Simulation summary

* tetragonal WSi₂ (I4/mmm), F interstitial migration, 1 bar F₂ atmosphere, fastest transport direction, lying in the (001) plane, ideal dilute solution assumed, compound formation excluded: r2SCAN + harmonic transition-state theory (remark: not checked against measurements) log10 of the permeability in atoms/(m s) (100 °C) -26.4, log10 of the permeability in atoms/(m s) (400 °C) -6.6, log10 of the permeability in atoms/(m s) (800 °C) 2.7
* the gas-phase ligand exchange WH2Cp2 + BCl3 → WHCp2Cl + BHCl2: ωB97X-D3(BJ) W-Cl distance (new bond in the first product) 2.45 Å, W-Cl Mayer bond order (new bond in the first product) 0.83, Hirshfeld charge on the W in the first product 0.27 e, B-H distance (new bond in the second product) 1.19 Å, B-H Mayer bond order (new bond in the second product) 0.98, Hirshfeld charge on the B in the second product 0.16 e
* amorphous Ga-Zn oxide (Ga:Zn = 1:1), O atom (bonded to 2 Ga and 1 Zn; 3.21 Å from the defect) at an O vacancy with one H 3.9 Å away (charge -1; as H on metal; the missing O was bonded to 3 Ga; the metals nearest to the vacant site are Ga at 1.3 Å, Ga at 1.5 Å, Zn at 1.8 Å, Zn at 3.2 Å and Zn at 3.3 Å): LAK on r2SCAN geometries (remark: such values missed their lab check; a learned potential made the glass; metals trap two of the electrons) quadrupole coupling C_Q of ¹⁷O 5.44 MHz
* amorphous indium-gallium oxide (1:1 In:Ga), O atom (bonded to 3 Ga at 1.86 to 1.91 Å), sample 8, generated by quenching, no defect introduced: DFT-r2SCAN (remark: such values missed their lab check; a learned potential made the glass) quadrupole coupling C_Q of ¹⁷O 6.48 MHz, field-gradient asymmetry η 0.23